crystal, symmetry, case, theory, remark, result
Zr2IrNi3Si4, P-4m2, -, SG4, -, density of states within about 0.2 eV of the Fermi level 0.403 states/eV per atom
AlZn3Pt4, "I4/mmm, No. 139", -, optB86b-vdW, -, density of states within about 0.2 eV of the Fermi level 0.216 states/eV per atom
Ni3Pt2Co2, "C2/m, No. 12", "+2.4% uniaxial strain along [010], other dimensions held", DFT-PBEsol, -, "density of states within about 0.2 eV of the Fermi level 1.095 states/eV per atom; spin polarisation near the Fermi level -69.65 %; largest spin moment on one atom 1.842 μB; energy relative to the unstrained cell 6.720 meV/atom; uniaxial stress, positive in tension 7.311 GPa"
La2Pd3Au4, Fmmm, -3% biaxial strain in the (100) plane, SOGGA, -, density of states within about 0.2 eV of the Fermi level 0.409 states/eV per atom
GaNiCr4C2, "P-6m2, No. 187", -, WC, -, density of states within about 0.2 eV of the Fermi level 1.052 states/eV per atom
Sc2GeSe, "Cmcm, No. 63", on the lattice of Sc2SiSe, DFT (r2SCAN), -, density of states within about 0.2 eV of the Fermi level 0.410 states/eV per atom
Ru2B3, "P63/mmc, No. 194", -, revTPSS, -, density of states within about 0.2 eV of the Fermi level 0.203 states/eV per atom
InPt2Y2, "P4/mbm, No. 127", -, hybrid DFT (HSE06), doubtful, density of states within about 0.2 eV of the Fermi level 0.399 states/eV per atom